Computed values

ωB97X-D3(BJ) run on gaseous GeEt3Cl⁻, doublet, anion of: chlorotriethylgermane (remark: the ion is at best metastable) finished: shortest centre–ligand Ge–C bond distance = 1.984 angstrom, longest center-to-ligand Ge–C distance = 2.041 angstrom, distance between the germanium and chlorine atoms = 2.746 angstrom, smallest ∠(C–Ge–C) = 101 deg, θ_max(C–Ge–C) = 106 deg, smallest C–Ge–Cl bond angle = 89 deg
ωB97X-D3(BJ) run on gaseous GeMe2(iPr)⁺, singlet, cation of: isopropyldimethylgermanium finished: shortest centre–ligand Ge–C bond distance = 1.911 angstrom, longest center-to-ligand Ge–C distance = 1.928 angstrom, smallest ∠(C–Ge–C) = 119 deg, θ_max(C–Ge–C) = 121 deg
ωB97X-D3(BJ) run on gaseous GeMe2(CF3)⁺, singlet, cation of: dimethyl(trifluoromethyl)germanium finished: shortest centre–ligand Ge–C bond distance = 1.898 angstrom, longest center-to-ligand Ge–C distance = 2.009 angstrom, smallest ∠(C–Ge–C) = 116 deg, θ_max(C–Ge–C) = 129 deg
ωB97X-D3(BJ) run on gaseous GeMe3(tBu), name: (tert-butyl)trimethylgermane finished: shortest centre–ligand Ge–C bond distance = 1.956 angstrom, longest center-to-ligand Ge–C distance = 1.976 angstrom, smallest ∠(C–Ge–C) = 109 deg, θ_max(C–Ge–C) = 110 deg
ωB97X-D3(BJ) run on gaseous GeMe3Et⁺, doublet, cation of: ethyltrimethylgermane finished: shortest centre–ligand Ge–C bond distance = 1.923 angstrom, longest center-to-ligand Ge–C distance = 2.316 angstrom, smallest ∠(C–Ge–C) = 98 deg, θ_max(C–Ge–C) = 118 deg
ωB97X-D3(BJ) run on gaseous GeMe2(NH2)⁻, singlet, anion of: amidodimethylgermanium finished: shortest centre–ligand Ge–C bond distance = 2.033 angstrom, longest center-to-ligand Ge–C distance = 2.049 angstrom, distance between the germanium and nitrogen atoms = 1.953 angstrom, C–Ge–C angle = 94 deg, smallest C–Ge–N bond angle = 95 deg, widest C–Ge–N angle = 98 deg
ωB97X-D3(BJ) run on gaseous GeMe(vinyl)⁻, doublet, anion of: methyl(vinyl)germanium finished: shortest centre–ligand Ge–C bond distance = 1.981 angstrom, longest center-to-ligand Ge–C distance = 2.044 angstrom, C–Ge–C angle = 97 deg